Simulation summary

DFT (LDA) predicts that TiMnGa2 [No. 47] (remark: doubtful: it includes the strain energy of another functional's geometry) has an energy of formation of -0.24 eV per atom.
DFT-PBEsol predicts that TaNbP2 [Imm2] (remark: doubtful: it includes the strain energy of another functional's geometry) has an energy of formation of -1.07 eV per atom.
DFT (LDA) gives MgCuZn2O4 [No. 6] an energy of formation of -1.73 eV per atom.
PBE+D3(BJ) predicts that P-Cu2WS4 has an energy of formation of -0.46 eV per atom.
MACE-MPA-0 (machine-learned potential) predicts that BiSbAs2O10 [No. 2] has an energy of formation of -1.25 eV per atom.
optB86b-vdW gives B19 TiPd (remark: doubtful: it includes the strain energy of another functional's geometry) an energy of formation of -0.55 eV per atom.
AM05 gives Mg2SiGeO6 [No. 8] (remark: doubtful: it includes the strain energy of another functional's geometry) an energy of formation of -2.43 eV per atom.
DFT (r2SCAN) gives Al6P2As3Sb [Cm] an energy of formation of -0.58 eV per atom.
DFT (r2SCAN) gives ordered GaTe0.5Se0.5 [No. 156] (remark: doubtful: it includes the strain energy of another functional's geometry) an energy of formation of -0.54 eV per atom.
MACE-MPA-0+D3(BJ) (machine-learned potential) predicts that MgGeO3 [C2/m] has an energy of formation of -2.28 eV per atom. In experiments on MgGeO3 (phase not stated), the formation enthalpy is -1208.3 kJ/mol (298 K).
DFT-PBEsol predicts that In4GaSb2As3 [No. 8] has an energy of formation of -0.15 eV per atom.
DFT-PBEsol predicts that V3MoO8 [No. 71] has an energy of formation of -2.35 eV per atom.